Within MACE-MPA-0 (machine-learned potential), Fe substituting for Ru in Heusler TiAlRu2 (Fm-3m) (1 in 16) is found to have a ΔE_sub of 0.61 eV.
Within PBE+D3, AuSn4 (Ccce) (remark: doubtful: it includes the strain energy of another functional's geometry) is found to have a ΔE_f of -0.06 eV/atom. Measurements on AuSn4 (η, Aea2) find a formation enthalpy of -38.7 kJ/mol (273 K).
Within LDA (VWN), TiCo6Si2Ge4 (P-6m2, hexagonal) (remark: doubtful: it includes the strain energy of another functional's geometry) is found to have an E_mix (ref. TiCo6Ge6 and TiCo6Si6, both P6/mmm) of -1.503 meV/atom.
Within r2SCAN meta-GGA, Ta3Nb3C4N2 (Pm, monoclinic) is found to have a ΔE_f of -0.63 eV/atom.
Within RPBE, the (100) surface of HfWTe8 (P422) (6.6 Å film) is found to have a DOS near E_F (about ±0.2 eV) of 0.726 states/eV per atom.
Within r2SCAN meta-GGA, a (110)-oriented surface of TaWO4 (I4_1md, tetragonal) (9.8 Å thick film) (remark: doubtful: it includes the strain energy of another functional's geometry) is found to have a surface energy per unit area of 1.45 J/m^2.
wurtzite MgS was studied in DFT (PBE), where its unit-cell parameter a equals 4.050 angstrom, its lattice constant c equals 6.486 angstrom, its theoretical density equals 2.031 g/cm3, its mean nearest-neighbour distance equals 2.463 angstrom and its average distance from Mg to its 4 nearest neighbors equals 2.465 angstrom. Experimentally, MgS (cubic, Fm-3m) has a density of 2.68 g/cm³ (298 K).
Mercury replacing lithium (Hg_Li) in NaLiNb2O6 (R3, rhombohedral) (1 out of 4) was studied in DFT (PBEsol), where its unit-cell parameter a equals 5.408 angstrom, its lattice constant c equals 13.76 angstrom, its average of the 6 shortest interatomic distances from the doping site equals 2.496 angstrom and its relative change in volume per atom equals 2.456 %.